r²SCAN gives an extra Mo atom in amorphous GeSe (charge +6, mean over cells' lowest sites) (remark: this method missed its lab check; a learned potential made the glass; an electronic state is unsure) a nearest-neighbor distance of Mo of 2.42 Å.